Computed values

formula	system	functional	remark	result
gas-phase reaction In(NMe2)3 + H2S → In(NMe2)2(SH) + HNMe2	-	PBE0-D3(BJ)	not checked against measurements	entropy change of the reaction at 298 K and 1 bar 41 J/(mol K)
the gas-phase protolysis Al(CH3)2Cl + H2O2 → Al(CH3)(OOH)Cl + CH4	-	ωB97X-D3(BJ)	-	entropy change of the reaction at 298 K and 1 bar -36.4 J/(mol K); zero-point vibrational energy contribution to the heat of reaction 2.5 kJ mol⁻¹
gas-phase reaction Hf(CH3)2Cp2 + Si(OH)(OSiH3)3 → Hf(CH3)2Cp(OH) + Si(OSiH3)3(cyclo[CHCHCHCHCH])	second reactant: a molecular model of a lone silanol; surface modeled: silica	ωB97X-D3(BJ)	-	entropy change of the reaction at 298 K and 1 bar 18.5 J/(mol K); zero-point vibrational energy contribution to the heat of reaction -9.4 kJ mol⁻¹
the gas-phase ligand exchange SnCl2 + Si(CH3)3(N(CH3)2) → Sn(N(CH3)2)Cl + SiCl(CH3)3	-	ωB97X-D3(BJ)	-	entropy change of the reaction at 298 K and 1 bar -9.5 J/(mol K); zero-point vibrational energy contribution to the heat of reaction 0.6 kJ mol⁻¹
the gas-phase abstraction MoH2(EtCp)2 + CH3 → MoH2(cyclo[C(CH2CH2)CHCHCHCH])(EtCp) + CH4	-	ωB97X-D3(BJ)	-	entropy change of the reaction at 298 K and 1 bar -1.2 J/(mol K); zero-point vibrational energy contribution to the heat of reaction 0.1 kJ mol⁻¹
gas-phase ligand exchange Rh(C2H4)2(acac) + SiH2Cl2 → Rh(C2H4)2Cl + SiH2ClOC(CH3)(CHC(CH3)(O))	acac: acetylacetonate	ωB97X-D3(BJ)	-	entropy change of the reaction at 298 K and 1 bar 30.1 J/(mol K); zero-point vibrational energy contribution to the heat of reaction -0.2 kJ mol⁻¹
the gas-phase ligand exchange WH3Br2 + SiH4 → WH4Br + SiH3Br	-	ωB97X-D3(BJ)	-	entropy change of the reaction at 298 K and 1 bar 19.7 J/(mol K); zero-point vibrational energy contribution to the heat of reaction -0.2 kJ mol⁻¹
gas-phase ligand exchange between ReF6 and AlH(CH3)2 to form ReHF5 and Al(CH3)2F	-	ωB97X-D3(BJ)	-	entropy change of the reaction at 298 K and 1 bar 25.7 J/(mol K); zero-point vibrational energy contribution to the heat of reaction 7.5 kJ mol⁻¹
gas-phase conversion of Si(OCH3)2(OH)2 to Si(OCH3)(OH)3 via protonolysis by H2O with release of CH3OH	-	ωB97X-D3(BJ)	-	entropy change of the reaction at 298 K and 1 bar 13.7 J/(mol K); zero-point vibrational energy contribution to the heat of reaction 4.0 kJ mol⁻¹
the gas-phase abstraction GeCl4 + GeH3 → GeCl3 + GeH3Cl	-	ωB97X-D3(BJ)	-	entropy change of the reaction at 298 K and 1 bar 21.5 J/(mol K); zero-point vibrational energy contribution to the heat of reaction 6.6 kJ mol⁻¹
gas-phase reaction Hf(CH3O)(MeCp)2(CH3) + cyclo[OSiH2OSiH2] → Hf(OSiH2OSiH2(cyclo[C(CH3)CHCHCHCH]))(CH3O)(MeCp)(CH3)	second reactant: a molecular model of a siloxane ring of two Si; surface modeled: silica	ωB97X-D3(BJ)	-	entropy change of the reaction at 298 K and 1 bar -137.7 J/(mol K); zero-point vibrational energy contribution to the heat of reaction -1.4 kJ mol⁻¹
gas-phase reaction between W(CH3)6 and atomic O yielding W(CH2)(CH3)5 and OH by abstraction	-	ωB97X-D3(BJ)	a species has a lower, rearranged form	entropy change of the reaction at 298 K and 1 bar 47.3 J/(mol K); zero-point vibrational energy contribution to the heat of reaction -15.7 kJ mol⁻¹
oxidative addition reaction Rh(acac)(g) + HBr(g) → RhH(acac)Br(g)	acac: acetylacetonate	ωB97X-D3(BJ)	a ground state's spin is unsure	entropy change of the reaction at 298 K and 1 bar -155.9 J/(mol K); zero-point vibrational energy contribution to the heat of reaction 11.1 kJ mol⁻¹
gas-phase abstraction Rh(MeCp)(chd) + OH → Rh(cyclo[C(CH2)CHCHCHCH])(chd) + H2O	chd: 1,3-cyclohexadiene	ωB97X-D3(BJ)	-	entropy change of the reaction at 298 K and 1 bar 7.3 J/(mol K); zero-point vibrational energy contribution to the heat of reaction -2.9 kJ mol⁻¹
gas-phase insertion Pt(MeCp)(CH3)3 + SiF2 → Pt(SiF2CH3)(MeCp)(CH3)2	-	ωB97X-D3(BJ)	-	entropy change of the reaction at 298 K and 1 bar -177.8 J/(mol K); zero-point vibrational energy contribution to the heat of reaction 7.8 kJ mol⁻¹
gas-phase oxygen transfer Pt(acac)2 + N2O → PtO(acac)2 + N2	acac: acetylacetonate	ωB97X-D3(BJ)	-	entropy change of the reaction at 298 K and 1 bar 7.5 J/(mol K); zero-point vibrational energy contribution to the heat of reaction -9.2 kJ mol⁻¹